First-principles data

Within hybrid DFT (HSE06), the Ga–N complex (Ga_Al–N_i) in wurtzite aluminum nitride (charge +2, spin 1/2, about C1 symmetry, nucleus: Al with 4 N at 1.83 to 1.95 Å, 2.79 Å from the atom with the most spin) (remark: the isotropic part lacks core polarization) is found to have a ²⁷Al Fermi contact coupling A_iso of 45.1 MHz and a ²⁷Al dipolar hyperfine coupling b (A∥ = a_iso + 2b) of 8.65 MHz.
Within hybrid DFT (HSE06), Ge on Al's site next to Ge on Al's site in α-Al2O3 in R-3c (charge -1, spin 1/2, about C1 symmetry, nucleus: Al with 6 O at 1.82 to 1.99 Å, 2.85 Å from the atom with the most spin) (remark: this charge is never the stable one; the isotropic part lacks core polarization) is found to have a ²⁷Al Fermi contact coupling A_iso of -4.78 MHz and a ²⁷Al dipolar hyperfine coupling b (A∥ = a_iso + 2b) of 0.49 MHz.
Within r2SCAN on HSE06 geometries, the Al–Al complex (Al_Sn–Al_Sn) in rutile tin dioxide (charge 0, spin 1, about C1 symmetry, nucleus: Al with 6 O at 1.87 to 2.17 Å, part of the defect, 2.17 Å from the atom with the most spin) (remark: the isotropic part lacks core polarization) is found to have a ²⁷Al Fermi contact coupling A_iso of -6.03 MHz and a ²⁷Al dipolar hyperfine coupling b (A∥ = a_iso + 2b) of 0.41 MHz.
Within DD-PBE0 on HSE06 geometries, the Al–W complex (Al_Zr–W_Hf) in ordered Hf0.5Zr0.5O2 in Pc, monoclinic (polar orthorhombic phase, Hf and Zr in alternate (001) planes, charge +2, spin 1/2, about C1 symmetry, nucleus: Al with 6 O at 1.92 to 1.99 Å, part of the defect, 1.93 Å from the atom with the most spin) (remark: the isotropic part lacks core polarization) is found to have a ²⁷Al Fermi contact coupling A_iso of -26.6 MHz and a ²⁷Al dipolar hyperfine coupling b (A∥ = a_iso + 2b) of 0.94 MHz.